CsRbAg2Br6 (I-4m2) by LDA => average DOS within approximately ±0.4 eV of the Fermi level 0.258 states/eV per atom
Ti3MnRh2 (P4/mmm), neutral Mn vacancy defect (VMn), 24-atom supercell by HSE06 => average DOS within approximately ±0.4 eV of the Fermi level 0.504 states/eV per atom
BaLaTe2 (P4/mmm) by PBEsol => average DOS within approximately ±0.4 eV of the Fermi level 0.562 states/eV per atom
Ca4Cd3Ag (Im-3m) by MS-B86bl => average DOS within approximately ±0.4 eV of the Fermi level 0.672 states/eV per atom
Pd12CuSb3 (P4/mmm), neutral Cu-on-Sb antisite (site 1 of 2), 32-atom cell by PBEsol => average DOS within approximately ±0.4 eV of the Fermi level 0.760 states/eV per atom
CaCu6O8 (Fm-3m), Fe substituting for Cu, 1 in 24 by HSE06 (remark: doubtful: the cells may be in different spin or electronic states, so their differences needn't come from the stated change) => average DOS within approximately ±0.4 eV of the Fermi level 0.003 states/eV per atom
Sr2Ir4InGe3 (P-4m2) by optB88-vdW => average DOS within approximately ±0.4 eV of the Fermi level 0.448 states/eV per atom
BaPd2Al3 (Cmcm), substitutional Au on the Pd site (AuPd), 1 in every 8 substituted by optB88-vdW => average DOS within approximately ±0.4 eV of the Fermi level 0.434 states/eV per atom